Simulation summary

inverse spinel MgIn2S4 (Imma, no. 74) | G0W0 with spin-orbit coupling | theoretical electronic band gap: 2.34 eV
Be2Ga2SnO7 (beryllium gallium tin oxide) (Cmc21, no. 36) | r²SCAN | volume: 11.2 Å³ per atom
Lu6Cr3Th11O40 (lutetium chromium thorium oxide) (P-42m, no. 111) | r²SCAN | volumetric mass density: 8.81 g/cc | ΔE vs. competing phases: 5 meV atom⁻¹ | cohesive energy per atom: 7.23 eV per atom
Ag2Zn2Fe(PO4)3 (P21, no. 4) | r²SCAN+U | incompressibility: 55 GPa